PBEsol gives LuTlS<sub>2</sub> (R-3m) (using the LuTlSe<sub>2</sub> cell parameters) a mean nearest-neighbour distance of 2.884 Å and a mean bond length between the S site and its 3 nearest neighbours of 2.737 Å.